| formula | space group | method | remark | ΔE_f [eV/atom] |
|---|---|---|---|---|
| BeZnS2 | P-4m2 | GGA-PBEsol | - | -0.94 |
| AgMo | Cmme | PET-MAD-S 1.6 (machine-learned potential) | - | 0.26 |
| NaAs3 | R-3m | WC | - | 0.37 |
| Pb2SnS2Se | P-3m1 | GGA-PBEsol | - | -0.51 |
| Mg4H5F3 | Imm2 | GGA-PBEsol | - | -1.45 |
| ordered Sc0.5In0.5N | R3m | GGA-PBE | - | -0.74 |
| WMoC | R3m | SevenNet-l3i5 (machine-learned potential) | - | -0.05 |
| MoSi2-type Hf2Cu | - | r²SCAN | doubtful: it includes the strain energy of another functional's geometry | -0.15 |